* FeCo5Ga4 (P4/mmm, no. 123): DFT-r2SCAN formation energy -0.20 eV/atom
* Sc4As3Se (Cmmm, no. 65), face: (2 0 1): DFT-r2SCAN surface energy of the lowest termination of (201) 0.67 J/m², work function of the lowest termination of (201) 3.66 eV
* sulphuryl fluoride (P41212, no. 92): r2SCAN+rVV10 net magnetic moment 0.00 μB/atom
* ordered Ga0.75Al0.25N (Pm, no. 6): DFT-HSE06 formation energy -0.79 eV/atom